Calculated properties

| Compound | Space group | Functional | Volume [Å3/atom] |
|---|---|---|---|
| Sn2Ga3PdLi3 | #189 | PET-MAD-S 1.6 (machine-learned potential) | 17.9 |
| Ta3Cr2Mo4 | P-3m1 | HSE06 hybrid DFT | 15.3 |